First-principles data

[DFT-PBEsol] interstitial fluorine at the Σ3 symmetric tilt grain boundary with (111) boundary plane and [1-10] tilt axis in fluorite NiSi₂, one segregated atom for every 0.88 nm² of boundary (remark: not checked against measurements): lowest segregation energy relative to an interstitial site in bulk NiSi₂ (negative = favored) = -1.25 eV